{"compound": "CrNbF6(001) surface", "space_group": "I4/mmm, tetragonal", "system": "F-terminated, with CrNbF4 beneath", "method": "r²SCAN+U", "surface energy [J/m2]": 0.1}